r2SCAN predicts that Hg substituting for In (next to 1 As and 5 Sb) in In7As3Sb4 in C2/m (1 in 21) has a substitutional energy of 0.51 eV.
HSE06 predicts that P substituting for Se (site 4 of 8) in Cu4Ga3AlSe8 in P1 (1 in 16) (remark: doubtful: it includes the strain energy of another functional's geometry) has a substitutional energy of 1.65 eV.
N12 predicts that a substitutional Mn impurity at the Ti site (next to 2 Ge, 2 Mo, 3 Si and 4 Ti) in Ti₅Mo₅Ge₃Si₃ in Cm, #8 (substituted fraction x = 1/10) (remark: doubtful: it includes the strain energy of another functional's geometry) has a substitutional energy of 1.55 eV.
HSE06 predicts that a substitutional Mo impurity at the Nb site in Zr₃NbC₂N₂ in R3̄m, #166 (substituted fraction x = 1/4) (remark: doubtful: it includes the strain energy of another functional's geometry) has a substitutional energy of 1.62 eV.
SOGGA11 predicts that Sr substituting for Ba (7-fold site) in orthorhombic Ba2SiO4 in Pnma (1 in 8) (remark: doubtful: it includes the strain energy of another functional's geometry) has a substitutional energy of -0.05 eV.
r²SCAN+SOC predicts that a substitutional As impurity at the Sn site in RuSn₂ intermetallic in I4/mcm, #140 (substituted fraction x = 1/16) (remark: doubtful: it includes the strain energy of another functional's geometry) has a substitutional energy of 0.00 eV.
r²SCAN+rVV10 gives Ta substituting for V in NbVFe2 in P4/mmm (1 in 8) (remark: doubtful) a substitutional energy of 0.18 eV.
r2SCAN gives a substitutional Zn impurity at the Co site (site 2 of 3) in Ti₆Co₅Cu intermetallic in Immm, #71 (substituted fraction x = 1/10) a substitutional energy of 0.65 eV.
PET-OMAD-S (machine-learned potential) gives K substituting for Sr in SrNiSn3 in I4mm (1 in 5) a substitutional energy of 1.25 eV.
PBEsol gives Sb substituting for Si in MgCu2SiS4 in Pmn21 (1 in 4) a substitutional energy of 2.58 eV.
LDA predicts that Pb substituting for Ga in LaGaAl in P63/mmc (1 in 8) (remark: doubtful: it includes the strain energy of another functional's geometry) has a substitutional energy of 0.31 eV.
PET-OMat-S (machine-learned potential) gives W substituting for Ti in ScTiNi4Al2 in P4/mmm (1 in 4) a substitutional energy of 1.43 eV.
r²SCAN+D3(BJ)-ATM predicts that a substitutional P impurity at the Te site in WMo₃Se₆Te₂ in P6̄m2, #187 (substituted fraction x = 1/6) has a substitutional energy of 0.17 eV.
MACE-MPA-0 (machine-learned potential) predicts that a substitutional Hf impurity at the Nb site in Sr₂NbN₃ (strontium niobium nitride) in C2/c, #15 (substituted fraction x = 1/4) has a substitutional energy of -0.10 eV.
mBEEF predicts that Fe substituting for In in InSiTe3 in P-31m (1 in 6) (remark: doubtful: it includes the strain energy of another functional's geometry) has a substitutional energy of 1.25 eV.
PBEsol predicts that a substitutional Nb impurity at the Ti site in TiRhCu₄ intermetallic in F4̄3m, #216 (substituted fraction x = 1/4) has a substitutional energy of 0.23 eV.
HSE06 predicts that a substitutional P impurity at the Se site (site 2 of 4) in Cd₅Hg₃S₄Se₄ in R3m, #160 (substituted fraction x = 1/12) has a substitutional energy of 1.81 eV.
MACE-MPA-0 (machine-learned potential) predicts that a substitutional In impurity at the Hg site in SrHgO₂ (strontium mercury oxide) in R3̄m, #166 (substituted fraction x = 1/7) has a substitutional energy of -0.41 eV.
PBEsol gives a substitutional Sr impurity at the Ta site in L12 TaRh₃ (substituted fraction x = 1/8) (remark: doubtful) a substitutional energy of 3.27 eV.
BEEF-vdW gives a substitutional Nb impurity at the W site (site 1 of 2) in W₄MoC₅ (tungsten molybdenum carbide) in P6̄m2, #187 (substituted fraction x = 1/16) (remark: doubtful: it includes the strain energy of another functional's geometry) a substitutional energy of -0.03 eV.
r²SCAN+D3(BJ) gives B substituting for C in Ba3RhC3N3 in P63/m (1 in 12) a substitutional energy of -0.30 eV.
HSE06 gives a substitutional C impurity at the B site (next to 2 As and 2 Sb) in B₅P₂As₂Sb in Imm2, #44 (substituted fraction x = 1/25) (remark: doubtful: it includes the strain energy of another functional's geometry) a substitutional energy of 2.78 eV.
LDA gives Ni substituting for Cu (site 1 of 3) in Cu5In in Cmmm (1 in 30) a substitutional energy of -0.21 eV.
LDA predicts that a substitutional Al impurity at the Pt site in BaPt₄Ge₁₂ (barium platinum germanide) in Im3̄, #204 (substituted fraction x = 1/8) (remark: doubtful: it includes the strain energy of another functional's geometry) has a substitutional energy of 1.52 eV.